Computed values

Ge [P42/ncm] | r2SCAN+rVV10 | mass density: 5.19 g/cc | energy of cohesion: 4.01 eV/atom [experimental value: Ge (diamond, Fd-3m): density 5.32 g/cm³ (298 K), cohesive energy 3.85 eV per atom (0 K)]
dipotassium disilicate [Cmme, No. 67] | DFT-HSE06 | theoretical E_g: 5.95 eV
CdIn4As4Te [P-3m1] | r2SCAN+rVV10 (remark: the magnetic order is undecided) | maximum atomic magnetic moment μ_max: 0.11 μ_B | magnetization: 0.01 T | modulus of the electron spin polarization P(E_F): 63 %
SrH2S4 [P2_1, No. 4] | rev-vdW-DF2 | ΔE_f: -0.67 eV/atom